{"compound": "Cu2ZnSnS4", "space_group": "I-42m", "system": "Rh substituting for Sn, 1 in 5", "method": "DFT (r2SCAN)", "substitution energy [eV]": 1.34}
{"compound": "Sn3Pd3Mg2", "space_group": "P63/mcm, no. 193", "system": "Li-on-Mg substitution, 1/8 substitution", "method": "r2SCAN+SOC", "remark": "doubtful: it includes the strain energy of another functional's geometry", "substitution energy [eV]": -0.24}